- rhombohedral Bi2Se3 (R-3m), Ir on Bi's site: r2SCAN+rVV10 Bader charge of the Ir atom (defect charge +1) 0.37 e, Bader charge of the Ir atom (defect charge 0) 0.32 e
- monoclinic WO3 (P2_1/c), Ir(W): r2SCAN Bader charge of the Ir atom (defect charge +3) 2.75 e, Bader charge of the Ir atom (defect charge +2) 2.64 e, Bader charge of the Ir atom (defect charge +1) 2.54 e, Bader charge of the Ir atom (defect charge 0) 2.42 e, Bader charge of the Ir atom (defect charge -1) 2.27 e, Bader charge of the Ir atom (defect charge -3) 1.96 e